DFT results

## BaIr<sub>2</sub>BP [I4mm, #107], neutral boron on the phosphorus site (B<sub>P</sub>), relative to the pure elements, supercell of 25 atoms
PBEsol results
formation energy: 1.08 eV